Simulation summary

Compound	Space group	Functional	Result
RbNpTiO5	C2/c	r²SCAN	ΔE<sub>f</sub> -3.1 eV per atom
tetragonal PdPt<sub>3</sub>Rh<sub>2</sub>	P4/mmm	r²SCAN	unscreened plasma frequency 6.43 eV; rms electron group velocity at E<sub>F</sub> 4.15 ×10⁵ m/s; resistivity–mean free path product (ρλ) 5.50 ×10⁻¹⁶ Ω m²; ħω_p,min 5.70 eV; largest intraband plasma frequency 6.77 eV; product of bulk resistivity and mean free path (ρ<sub>0λ</sub>) along the optimal axis 4.77 ×10⁻¹⁶ Ω m²
trigonal Br<sub>8</sub>FrTl<sub>3</sub>	P-3m1	r²SCAN+rVV10	splitting of the top two valence bands 0.05 eV
orthorhombic Ru<sub>6</sub>TaZr<sub>5</sub>	Immm	r²SCAN	lightness in the CIE L*a*b* color space 76; CIELAB a* 1; b* 0.00; C* 1